formula	symmetry	system	theory	remark	result	experimental value
orthorhombic Pt<sub>2</sub>Ta	Cmcm	ε_[100] = +0.75%, uniaxial	r2SCAN	without LO-TO splitting	highest-frequency Γ mode without LO–TO splitting 178 cm⁻¹	-
trigonal AlAu<sub>4</sub>ZnZr<sub>2</sub>	P-3m1	-	HSE06	-	computed bandgap energy 0.00 eV	-
rhombohedral F<sub>6</sub>MgTi	R-3	-	r2SCAN+D3(BJ)-ATM	-	mean atomic volume 12.7 Å³ per atom	-
tetragonal FePt<sub>4</sub>	I4/m	-	HSE06	-	transverse acoustic velocity v<sub>T</sub> in polycrystalline form 1.849 km/s; Debye temperature Θ<sub>D</sub> from the average sound velocity 252.5 K	-
tetragonal CCdN<sub>2</sub>	I-42d	-	GAM	-	hole effective mass m<sub>h</sub>* harmonically averaged over directions 1.915 m_e	-
hexagonal CNTi<sub>2</sub>	P6<sub>3</sub>/mmc	-	r2SCAN	-	density 5.031 g/cm3; mean nearest-neighbor separation 2.143 Å; cell length a 3.016 Å; cell length c 10.20 Å; mean distance between the titanium site and the 6 closest atoms 2.159 Å	-
rhombohedral In<sub>3</sub>S<sub>2</sub>	R-3m	constrained to the Sc<sub>3</sub>S<sub>2</sub> lattice	HSE06	-	computed bandgap energy 0.00 eV	-
AlN	Fm-3m	-	PET-OMAD-S (machine-learned potential)	-	κ<sub>l</sub>,avg (300 K) 61.80 W/(m K); κ<sub>l</sub>,avg (300 K, no isotope scattering) 61.85 W/(m K)	AlN (phase not stated): thermal conductivity 266 W/(m K) (ceramic, 293 K, sintered with Y2O3 96 h at 1900 C, no grain boundary phase left, 0.04 wt% O, laser flash)